Computed values

| Compound | System | Theory | Remark | Result |
|---|---|---|---|---|
| AlHF₂ adsorbed on the Al-terminated Ni₂Al₃(101̄1) surface | - | rev-vdW-DF2 | - | shortest adsorbate-surface Al-Al bond length 2.54 Å; closest F(ads)–Al(surf) contact 1.88 Å; Al–F bond distance in the adsorbate 1.87 Å; Al–H bond distance in the adsorbate 1.59 Å |
| NH₃-facilitated water attack on cluster-modeled SiGe (Si(OH)₃-GeH₃) with Si-Ge bond rupture in an aqueous medium | with 3 extra explicit water molecules and 1 M etchant, via an associative route | LC-ωPBE-D3(BJ)/SMD//B3LYP-D4 | this method missed its lab check | ΔG(separated reactants → product complex) at 25 °C -65.6 kJ/mol |
| SiO2 on relaxed Si0.25Ge0.75(001) | added F atom (bonded to 1 Ge at 1.76 Å; 0.2 Å into the amorphous SiO2 from the interface) at a Ge dangling bond (backed by two Si and one Ge) with added F (charge 0; 0.6 Å into the Si0.25Ge0.75 from the interface) in a stack | HSE06 hybrid DFT | one small model of the interface; the alloy is an ordered stand-in | ground-state IAO charge of F -0.53 e |
| Si-Br bond cleavage in Si(SiH₃)₃-Br (cluster model of halogen-etched Si) by aqueous HF₂⁻ | no explicit water beyond the model, etchant concentration 1 mol·L⁻¹, associative mechanism | PBE0-D3(BJ)/SMD//B3LYP-D4 | this method missed its lab check; the change with temperature is unreliable; rough, as its top isn't a saddle; with so few waters the barrier may be far off | log10 of the reaction rate per bond in 1/s from the Eyring equation at 80 °C with 1 M etchant 7.2 |